Computed values

PBEsol predicts that ZnIn2Se4 in P-42m (-2% biaxial strain in the (001) plane) (remark: without LO-TO splitting) has a highest Γ-point phonon frequency of 219 cm-1.